With r2SCAN+D3(BJ)-ATM, we obtain for a vanadium atom occupying a Si lattice site in chalcopyrite CdSiSb$_2$ (substitution level 1/8) (remark: doubtful: the moment doesn't fit the electron count, so bands are partly filled on this k-mesh) a net spin moment of the cell of 1.25 μB and a largest spin moment on one atom of 1.854 μB.
With HSE06, we obtain for the (100) surface of NbWMo$_4$ (Cmm2) (9.5 Å slab) a work function of 3.96 eV.
Calculations on Al4AsPSb2 (C2) with HSE06 yield an electron effective mass of 0.31 m_e.
With HSE06, we obtain for a N atom occupying an O lattice site ($\mathrm{N_{O}}$) (3-fold site) in Rb$_2$H$_2$SeO$_2$Cl$_4$ (Cmc2$_1$) (substitution level 1/8) (remark: doubtful: the cell's symmetry or starting geometry may have kept it from a lower structure) a calculated widest gap near the Fermi level of 3.188 eV, a calculated gap between filled and empty levels of 0.531 eV and a largest spin moment on one atom of 0.208 μB.
With HSE06, we obtain for a (010) film of Ca2AlSi (about 11 Å thick (on the ordered crystal's own axes), with Li for the outermost Ca) a calculated band gap of 0.00 eV.
With r2SCAN, we obtain for a neutral V vacancy (site 1 of 2) in Nb3WV2C6 (Pm) (24-atom cell) a mean outward shift of the defect site's first shell of neighbours of 0.033 Å and a largest shift of a host atom of 0.174 Å.
Calculations on YIrBi (P-62m) with PBEsol yield a formation energy of -0.63 eV/atom.
Calculations on the (101) RuK2Cl4Br2 surface (I4/mmm) (film thickness 11.4 Å) with vdW-DF-C09 (remark: doubtful: it includes the strain energy of another functional's geometry) yield a surface energy of 0.24 J/m2.
With r2SCAN, we obtain for Ir substituting for Si in beta-cristobalite SiO2 (I-42d) (6.25% Ir) a net spin moment of the cell of 3 μB and a largest spin moment on one atom of 1.456 μB.
Calculations on the (001) surface of barium hexafluorostannate (Fm-3m) (9.1 Å slab) with HSE06 yield an electron affinity of 2.87 eV.
Calculations on Mg3ZnSi4N8 (P1) with rev-vdW-DF2 (remark: doubtful: it includes the strain energy of another functional's geometry) yield a formation energy of -1.18 eV/atom.
Calculations on Cu$_2$CdGeS$_3$Se (Cm) with HSE06 yield a formation energy of -0.52 eV/atom.